Compound	Space group	Case	Functional	Remark	Result
CoCu	#194	biaxially strained by +1.5% in the (0001) plane	MACE-MPA-0 (machine-learned potential)	-	strain-induced change in total energy 6.436 meV atom⁻¹; average in-plane stress (tensile positive) 5.772 GPa
InCuGa2O4	#187	[0001], [11-20] shear strain component = +3.38%	PBE+U	-	strain-induced change in total energy 1.133 meV atom⁻¹; shear stress 0.864 GPa
MnFeCo	#156	under uniaxial strain of +0.8% in the [11-20] direction	MACE-MPA-0 (machine-learned potential)	-	strain-induced change in total energy 0.412 meV atom⁻¹; uniaxial stress (tension positive) 1.437 GPa
InAs	-	biaxially strained by +2.4% in the (111) plane	PW91	doubtful: it includes the strain energy of another functional's geometry	strain-induced change in total energy -2.334 meV atom⁻¹
ordered WSe1.5S0.5	#8	+2.4% biaxial strain parallel to (001), zero out-of-plane strain	PET-OMAD-S+D3(BJ) (machine-learned potential)	-	strain-induced change in total energy 17.98 meV atom⁻¹; average in-plane stress (tensile positive) 6.223 GPa
BiSb3Se2Te4	-	2D form, uniaxial strain ε_yy = +1.6%, y in-plane and ⊥ shortest lattice vector	GGA-PBE	-	strain-induced change in total energy 1.567 meV atom⁻¹; uniaxial membrane stress (negative in compression) 0.979 N/m
ordered K3Ta0.5Nb0.5O8	#5	biaxially strained by -1% in the (001) plane	GGA-PBE	-	strain-induced change in total energy 0.804 meV atom⁻¹; average in-plane stress (tensile positive) -0.585 GPa
3C-SiC	#216	biaxially strained by +1% in the (001) plane	MS2	-	strain-induced change in total energy 2.701 meV atom⁻¹; average in-plane stress (tensile positive) 4.422 GPa
TaMo	#166	biaxially strained by +3% in the (0001) plane	EAM (force field)	-	strain-induced change in total energy 34.71 meV atom⁻¹; average in-plane stress (tensile positive) 10.87 GPa
Ti3AlC2	P63/mmc	-1% biaxial strain in the (0001) plane	GGA-PBEsol	-	strain-induced change in total energy 3.375 meV atom⁻¹; average in-plane stress (tensile positive) -4.331 GPa
ordered BeZnS0.5Te1.5	#8	biaxially strained by +2% in the (001) plane	MACE-MPA-0 (machine-learned potential)	-	strain-induced change in total energy 5.331 meV atom⁻¹; average in-plane stress (tensile positive) 1.782 GPa
RbCa4AsO3	#187	under uniaxial strain of +1.6% in the [0001] direction	GGA-PBE	-	strain-induced change in total energy 0.708 meV atom⁻¹; uniaxial stress (tension positive) 0.672 GPa